crystal  symmetry  case  functional  result
LaRh5Si2  Immm  (011) surface plane, top layer La, then Rh and, on the other side, top layer Rh, then Si  DFT (r2SCAN)  γ_avg 2.06 J/m²; mean surface stress (f_xx + f_yy)/2 (tension positive) 2.0 N/m
Ba2LaSbO6  R-3  Zr substitutional on La  DD-RSH-CAM  transition level ε(1+/1-) measured from the VBM 5.29 eV; transition level ε(1+/1-) measured down from the CBM 1.95 eV; transition level ε(1-/3-) measured from the VBM 5.37 eV; transition level ε(1-/3-) measured down from the CBM 1.87 eV